Calculated properties

tetragonal NaN3 [No. 140] by r2SCAN, of the electrons alone, at long wavelengths => refractive index 1.645, birefringence 0.296 [measured: NaN3 (R-3m): refractive index 1.38 (in the basal plane), size of the birefringence 0.36 (at 589 nm)]
tetragonal CaRhGeH [No. 129], pair: Ge Rh by a learned potential => cost of the cheapest exchange of two atoms by a learned potential 3.20 eV, height of the lowest other order in a small cell by a learned potential 275 meV per atom
Cd(OH)2 [P-3m1] by r2SCAN+rVV10 => hole mass in the heaviest direction 1.93 mₑ, holes' distance to the next band at their edge 2.33 eV, electrons' least distance to the next band, among the states near their edge 4.42 eV, holes' least distance to the next band, among the states near their edge 0.00 eV, mean hole mass within the layers 1.01 mₑ
Sr2GeO4 [Fddd] by r²SCAN => density 4.62 g/cm³, energy above competing phases 22 meV/atom, cohesive energy 5.41 eV/atom
rhombohedral Pb2NiMnO6 [No. 146] by r2SCAN+U => density 8.72 g/cm³, energy above competing phases 91 meV/atom
monoclinic Na2CdZnP2 [No. 11] by a calculation of effective masses (r2SCAN on HSE06's structure, without spin-orbit coupling) => mean hole mass 0.55 mₑ, density-of-states mass of the electrons 0.12 mₑ, electron mass in the lightest direction 0.10 mₑ, electron mass in the heaviest direction 0.18 mₑ, electrons' distance to the next band at their edge 0.31 eV, density-of-states mass of the holes 0.89 mₑ
C14 Laves phase KNa2 by r²SCAN => density 0.95 g/cm³, energy above competing phases -3 meV/atom, cohesive energy 1.00 eV/atom, states at Fermi level 0.56 per eV per atom
trigonal Ca2N [No. 164] by r2SCAN+rVV10 => formation energy -0.93 eV/atom